DFT results

When n-type carriers in BiIn₃S₆ (P2₁/m, monoclinic) is calculated with r2SCAN + spin-orbit coupling, the S at carrier concentration 1e+18 cm⁻³ and T = 300 K is -560 μV/K, the S at carrier concentration 1e+19 cm⁻³ and T = 300 K is -362 μV/K, the S at carrier concentration 1e+20 cm⁻³ and T = 300 K is -168 μV/K and the S at carrier concentration 1e+21 cm⁻³ and T = 300 K is -29 μV/K. We ran r2SCAN on Sr₂ZrGeO₆ (Fm3̄m, cubic) and found that its energy above the hull (EAH) is 5 meV per atom, its cohesive energy of the solid is 6.07 eV atom⁻¹ and its density is 5.81 g/cm^3. We ran HSE06 on Y3MoO6 (R-3) and found that its ε∞ is 3.91, its refractive index is 1.98, its refractive index anisotropy (Δn) is 0.019, its below-bandgap Fresnel reflectance is 0.108 and its high-frequency polarizability α∞ is 16.7 Å³ per formula unit. We ran HSE06 + spin-orbit coupling on electrons in ZnSe (R3m) and found that its S at carrier concentration 1e+18 cm⁻³ and T = 300 K is -242 μV/K, its S at carrier concentration 1e+19 cm⁻³ and T = 300 K is -86 μV/K and its S at carrier concentration 1e+20 cm⁻³ and T = 300 K is -24 μV/K. We ran r2SCAN on ZnSiO₃ ilmenite and found that its Fröhlich polaron constant α of conduction electrons is 1.61, its stabilisation energy of the electron polaron is 136 meV, its electron polaron effective mass is 0.50 mₑ, its Frohlich coupling strength for holes is 5.86 and its average energy of the polar longitudinal-optic modes is 83 meV. When CdSeO₃ (Pnma, orthorhombic) is calculated with r2SCAN, the one-dimensional r.m.s. amplitude of vibration of cadmium atoms at 298 K is 0.094 Å, the one-dimensional r.m.s. amplitude of vibration of selenium atoms at 298 K is 0.084 Å and the one-dimensional r.m.s. amplitude of vibration of oxygen atoms at 298 K is 0.103 Å. We ran r2SCAN on Ba₂Cu₂ZrS₅ (C2/m, monoclinic) (at 300 K) and found that its force from third-order IFCs as % of that from second-order IFCs at classical thermal displacements is 22, its percentage contribution of four-phonon processes to the scattering of heat-carrying phonons is 13 and its percentage contribution of tunneling to thermal conductivity is 10. When alpha-Cr₂O₃ (at 300 K) is calculated with r2SCAN+U, the intragranular κ_lat along the a axis (grain size 100 nm) is 24 W/m·K, the b-axis κph within one 100 nm crystallite is 24 W/m·K and the phonon thermal conductivity in the c direction inside one 100 nm grain is 28 W/m·K.